Simulation summary

AlN(0001), with NH2 on three in four of the top Al atoms and NH3 on the rest, carrying the product of Ru(tmm)(CO)3 → Ru(tmm)(CO)2* + CO, reaction Ru(tmm)(CO)2* + H2 → RuH(CO)2(tmm·H)* (and then RuC6H8O2 leaves to the gas), 1.00 nm² cell by optB88-vdW//r2SCAN+rVV10 (remark: not checked against measurements; the polar slab has an unscreened field; the precursor's own reaction is doubtful; the saddle may be that of another motion) => energy barrier with respect to the adsorbed state 0.80 eV, ETS relative to the separated reactants 0.68 eV
α-cristobalite SiO2(101) at a surface fluorine density of 4.9 nm⁻², etch step (*O)SiF3 + CH3F(g) → *OCH3 + SiF4(g) (CH3F breaking the last Si-O back bond; once the site has reacted with 2 HF), 1.63 nm² cell by HSE06-D3(BJ)//r2SCAN+rVV10 (remark: r2SCAN+rVV10 missed its lab check on barriers) => reaction barrier with respect to the adsorbed reactant 3.08 eV, transition state energy with respect to the separated reactants 2.72 eV, Ea,rev (from the adsorbed products) 3.14 eV, Ea,overall (largest rise from any state to a later one, incl. desorption) 3.08 eV
hydroxylated monoclinic HfO2(001) with 7.6 bridging OH/nm², reaction O-H* + O-Hf(NEtMe)3* → (O)2Hf(NEtMe)2* + HNEtMe (later ligand exchange; following O-H* + Hf(NEtMe)4 → O-Hf(NEtMe)3* + HNEtMe; the grafted Hf is bonded to two O and one OH of the surface), 1.06 nm² cell by rev-vdW-DF2//r2SCAN+rVV10 (remark: r2SCAN+rVV10 missed its lab check on barriers) => forward activation energy 0.41 eV, activation energy of the reverse reaction starting from the adsorbed products 1.16 eV, Ea,overall incl. desorption (largest energy increase from any state to a later one) 1.10 eV
mono-Cl-terminated Si(100)-(2×1) (one Cl bonded to each dimer atom), etch step (*Ge)2(*SiCl)SiCl + Cl(g) → (*Ge)2SiCl2 + *SiCl• (Cl• breaking the Si-Si dimer bond; Ge in place of two of the site's Si neighbours), 1.18 nm² cell by r2SCAN+rVV10 (remark: this method missed its lab check on barriers; a structure isn't fully relaxed; its electronic state is in doubt; other bonds change too; semilocal DFT tends to lower or remove radicals' barriers; the etchant has already bound at the start; the path was followed in a higher electronic state; the saddle may be that of another motion) => activation barrier from an intermediate 0.37 eV, effective barrier, defined as the largest rise from any state to a later state 0.37 eV
Si0.5Ge0.5(100)-(2×1) with its dimer atoms each bearing one F, etch step (*Si)GeF3 + *Si-F → *Si + *Si + GeF4(g) (GeF4 leaving, with a neighbour's F; once the site has reacted with 2 F2), at a site where one Ge atom starts bonded to F at 1.70, F at 1.74, F at 1.75, Si at 2.38 Å, 1.22 nm² cell by RPBE//r2SCAN+rVV10 (remark: r2SCAN+rVV10 missed its lab check on barriers; a higher saddle may lie on the way; a lower path may exist; one random arrangement of the alloy; other bonds change too; the saddle covers only a later part of the step) => barrier height 1.99 eV, Ea,overall (largest rise from any state to a later one, incl. desorption) 1.99 eV
β-Si3N4(0001) with 6.0 NH2 and 6.0 NH per nm², reaction N-Ti(NMe2)3* + NH3 → N-Ti(NH2)(NMe2)2* + HNMe2 (co-reactant's ligand exchange; following N-H* + Ti(NMe2)4 → N-Ti(NMe2)3* + HNMe2; the grafted Ti is bonded to one NH of the surface), 1.50 nm² cell by r2SCAN+rVV10 (remark: this method missed its lab check on barriers) => activation energy with respect to the adsorbed reactant 0.85 eV, ETS relative to separated reactants 0.42 eV, activation energy of the reverse reaction starting from the adsorbed products 0.23 eV
H-Ge(111) surface with each top Ge atom singly terminated, etch step (*Ge)SiHF2 + H2O(g) → *GeH + SiHF2(OH)(g) (H2O breaking the last Si-Ge back bond), 1.25 nm² cell by RPBE//r2SCAN+rVV10 (remark: r2SCAN+rVV10 missed its lab check on barriers) => reaction barrier measured from the adsorbed initial state 1.01 eV, TS energy relative to isolated reactants 1.18 eV, reverse barrier height measured from the adsorbed product state 1.98 eV, effective activation energy Ea,eff (largest rise from any state to any subsequent state, desorption included) 1.18 eV
TiN (100), bare, reaction Mo(NtBu)2(NMe2)2 → Mo(NtBu)2(NMe2)* + NMe2* (Mo(NtBu)2(NMe2)2 = bis(tert-butylimido)bis(dimethylamido)molybdenum) at a full inhibitor layer of acetylacetone (enol) (bound by Hacac → C5H7O2* + ½ H2; 3.4 per nm²), 1.78 nm² cell by optB88-vdW//r2SCAN+rVV10 (remark: not checked against measurements; from a constrained structure, not a true saddle; its electronic state is in doubt) => energy barrier with respect to the adsorbed state 4.30 eV
Cu2O(100) with 5.6 bridging OH/nm² (model of native copper oxide), reaction CoCp2 → C10H9Co* + H* (by C-H scission; CoCp2 = bis(cyclopentadienyl)cobalt), 1.43 nm² cell by HSE06-D3(BJ)//r2SCAN+rVV10 (remark: r2SCAN+rVV10 missed its lab check on barriers; a higher saddle may lie on the way) => energy barrier with respect to the adsorbed state 1.49 eV, ETS relative to the separated reactants 0.66 eV
stepped 4H-SiC(000-1) surface with bilayer steps, H-terminated except at the reaction site, reaction F* + H* → HF(g) (recombinative desorption) at an atom of a step's edge and a top atom bonded to it (Si-F and C-H), 2.62 nm² cell by ωB97M-V//r2SCAN+rVV10 (remark: r2SCAN+rVV10 missed its lab check on barriers; the saddle may be that of another motion) => forward activation energy 4.21 eV, activation energy of the reverse reaction starting from the adsorbed products 0.01 eV, Ea,overall incl. desorption (largest energy increase from any state to a later one) 4.49 eV
bare Mo(110), reaction F* + SiMe3* → SiMe3F (ligand's removal by a reducing agent's fragment; following SiMe3F → SiMe3* + F*; the grafted Si is bonded to three Mo of the surface), 1.12 nm² cell by rev-vdW-DF2//r2SCAN+rVV10 (remark: not checked against measurements) => forward activation energy 1.27 eV, activation energy of the reverse reaction starting from the adsorbed products 0.68 eV, Ea,overall incl. desorption (largest energy increase from any state to a later one) 1.27 eV